Simulation summary

one-shot HSE06 on r²SCAN+rVV10 orbitals and geometries predicts that a freestanding (001)-oriented HfO₂ thin film 7 cation layers thick, cut from the ferroelectric orthorhombic Pca2_1 phase (uncapped clean surfaces, c-axis polar, sides named for the polarization inherited from the bulk on cutting) (remark: not checked against measurements) has a bulk energy difference ΔE, parent phase minus monoclinic (P21/c) phase of 71.9 meV per cation.
PBEsol on r²SCAN+rVV10 geometries predicts that a freestanding (011)-oriented ZrO₂ thin film 8 cation layers thick, cut from the ferroelectric orthorhombic Pca2_1 phase (c-axis polarization, 4 H₂O added to each side of the slab, in-plane cell area 38 Å²) (remark: not checked against measurements) has a bulk energy difference ΔE, parent phase minus monoclinic (P21/c) phase of 52.3 meV per cation.